Calculated properties

Compound  System  Functional  Remark  Mean energy of the lowest Ti d level in the conduction band (above the valence band edge) [eV]  Bottom of the lowest Ti d level in the conduction band (above the valence band edge) [eV]  Top of the lowest Ti d level in the conduction band (above the valence band edge) [eV]  Filling of the lowest Ti d level in the conduction band [%]  Share on Ti of the lowest Ti d level in the conduction band [%]
3C-SiC (F-43m) containing 3.0×10²¹ cm⁻³ of substitutional Ti_Si (6.25% of the Si sublattice)  neutral dopants arranged periodically, fixed undoped r2SCAN cell, without spin-orbit interaction  r2SCAN  not checked against measurements  3.17  2.59  3.76  0.0  67